Calculated properties

## O on N's site in a stack of monoclinic HfO2(010) between TiN(001) electrodes with 3.7 more O per nm², in the electrode's outer plane at interface 1, at a site bonded to 5 Ti, 9.4×10¹³ per cm²
r2SCAN results
remark: one site in one model; only its sign was checked against measurements
shift of the electron barrier (positive if the effective work function rises): -0.02 eV